Simulation summary

Formula	Symmetry	System	Functional	Remark	Result
hydroxylated (-111) face of monoclinic-phase HfO2 bearing 2.3 terminal and 2.3 bridging OH groups per square nanometer	-	surface O atom (bonded to Hf, and to Zr of the adsorbate; accepting an H bond from O; level with the adsorbate-free surface's top heavy atom) beside the adsorbed product of the step O-Zr(NMe2)3* + H2O → O-Zr(NMe2)2(OH)* + HNMe2 (earlier: Zr(NMe2)4 binds at O-H and loses NMe2 as HNMe2), 0.76 nm⁻² coverage	r2SCAN+rVV10	the product may have lower forms	bond length O-Hf 2.05 Å; bond length O-Zr (to the adsorbate) 1.94 Å; hydrogen-bond length from H to its acceptor (accepted from O) 1.90 Å
the aqueous cleavage of the Si-O bond of Si(CH3)2(OH)-OSi(OH)3 (a cluster model of a low-k organosilicate) by HF with H3O⁺	-	3 further explicit waters, etchant at 1 mol/L, its parts already together, direct path with no adduct	r2SCAN-D4/SMD//B3LYP-D4	this method missed its lab check; the change with temperature is unreliable	log10 of the Eyring rate per bond in s⁻¹ (80 °C, 1 mol/L of preassociated etchant) 0.8
amorphous In-Zn oxide (In:Zn = 1:2)	-	Zn atom (bonded to 4 O; 3.44 Å from the defect) at interstitial H (charge -1; as a hydroxyl; nearest metals In at 2.4 Å, Zn at 2.5 Å, Zn at 2.5 Å, In at 2.6 Å and Zn at 3.4 Å)	r2SCAN meta-GGA	such values missed their lab check; a learned potential made the glass; it may ionize in a larger cell; metals trap two of the electrons, and in HSE06 such forms are almost never as stable as charge +1	quadrupole coupling C_Q of ⁶⁷Zn 13.9 MHz; field-gradient asymmetry η 0.63
N2O on the fluorinated (111) surface of bixbyite Y2O3 carrying 3.1 bridging F atoms per nm²	-	undissociated, 0.52 molecules/nm²	r2SCAN+rVV10	-	shortest bond from adsorbate O to surface Y 2.63 Å; largest change in N-O bond length on adsorption 0.010 Å; largest change in N-N bond length on adsorption -0.007 Å
wurtzite ZnO	P63mc	Rh on Zn's site, neutral, 3 unpaired electrons	HSE06 (partly with r2SCAN force constants) + T-matrix	not checked against measurements; leaves out scattering by the defect's spin or reorientation	lowest resonant phonon-scattering frequency (sharp or broad, from the scattering phase shifts) 2.1 THz
zircon-type ZrSiO4	-	Al-Y pair (Al_Si–Y_Zr), charge -1, spin 1/2, about Cs symmetry, nucleus: Y with 8 O at 2.18 to 2.41 Å, part of the defect, 2.3 Å from the atom with the most spin	r2SCAN on HSE06 geometries	-	net spin on the atom (in its Voronoi cell) -0.005 electrons
the reaction MoI2* → MoI* + I* on Mo/Si-terminated tetragonal MoSi2(110)	-	-	harmonic transition-state theory on optB88-vdW//rev-vdW-DF2	the same calculation in rev-vdW-DF2 missed its lab check on barriers; the saddle has no imaginary mode on a rigid slab	log10 of the forward rate constant in s⁻¹ (200 °C) 4.6; log10 of the forward rate constant in s⁻¹ (300 °C) 6.0; log10 of the forward rate constant in s⁻¹ (400 °C) 7.0; log10 of the backward rate constant in s⁻¹ (300 °C, per site at unit coverages) 11.4
low-density a-InGaZnO4 model with ρ = 5.24 g·cm⁻³	-	In atom (neighbours O at 2.01, 2.07, 2.10 and 2.11 Å; nearest metal Zn at 3.02 Å; 4.81 Å from the defect) at an O vacancy holding one H (charge 0; as H on metal; the missing O was bonded to 2 In and 2 Zn; nearest metals Zn at 1.8 Å, Zn at 2.0 Å, Ga at 3.3 Å, In at 3.3 Å and In at 3.4 Å)	LAK on r2SCAN geometries	not checked against measurements; a learned potential made the glass; it may ionize in a larger cell; the isotropic part lacks core polarization; this form is never the stable one in HSE06	isotropic ¹¹⁵In hyperfine coupling 53.7 MHz; principal ¹¹⁵In hyperfine value (smallest in size) 53.1 MHz; principal ¹¹⁵In hyperfine value (middle in size) 53.3 MHz; principal ¹¹⁵In hyperfine value (largest in size) 54.8 MHz
ZrN (zirconium(III) nitride)	Fm-3m	Nb replacing Zr (Nb_Zr), rich limits from the elemental reference phases or the onset of spontaneous vacancy formation, neglecting secondary compound phases	RPBE on r2SCAN geometries	not checked against measurements	solution energy (Zr-rich, Nb from bulk Nb) 1.04 eV; solution energy (N-rich, Nb from bulk Nb) -0.93 eV
non-crystalline Ga-Zn oxide of metal composition Ga:Zn = 2:1	-	Zn atom (bonded to 6 O; 3.43 Å from the defect) at an O vacancy holding two H (charge +2; as one H on metal and a hydroxyl; the missing O was bonded to 2 Ga and 2 Zn; nearest metals Ga at 1.7 Å, Ga at 2.3 Å, Zn at 2.4 Å, Zn at 2.5 Å and Ga at 3.5 Å)	r2SCAN meta-GGA	such values missed their lab check; a learned potential made the glass	quadrupole coupling C_Q of ⁶⁷Zn 18.6 MHz; field-gradient asymmetry η 0.61
wurtzite ZnO with Li on 25% of the cation sites and Ga on 25% of the cation sites	-	stress-free, one quasi-random Zn24Li12Ga12O48 cell, uniform polarization reversal through the layered hexagonal structure	DFT-LDA	the same calculation in r2SCAN+rVV10 missed its lab check; real films switch at far lower fields	intrinsic coercive field from the path's steepest slope (forward) 13.8 MV/cm; intrinsic coercive field from the path's steepest slope (backward) 13.0 MV/cm
Ni	Fm-3m	free-standing 0.99 nm diameter [110] nanowire, 18 atoms per repeat	DFT (PBEsol)	-	largest atomic magnetic moment 0.73 μB; lowest atomic magnetic moment (negative if opposed to the largest) 0.65 μB; net sum of the atomic magnetic moments (per 18-atom cell) 12.38 μB